DFT results

Q: What does r2SCAN+U shifted to the HSE06 gap give for tetragonal Ba₂MnSi₂O₇ (P4₂/mnm)?
A: The long-wavelength refractive index is 1.70, the optical permittivity ε_opt is 2.87, the refractive index at a wavelength of 589 nm is 1.71, the static electronic birefringence is 0.002, the optical anisotropy Δn (589 nm) is 0.002 and the Abbe value is 55.

Q: What does r²SCAN give for tetragonal Sc₅Ir₄Cu (P4/mmm)?
A: The bare conduction-electron plasma energy Ep is 4.32 eV, the unscreened plasma energy (minimum over polarisation directions) is 4.26 eV, the position of the lowest plasmon resonance is 12.67 eV, the negative of the ratio of the real to the imaginary part of the permittivity at 633 nm is 0.78, the solar absorptance of an opaque sample is 39 % and the light transmittance τv of a 10 nm layer is 42 %.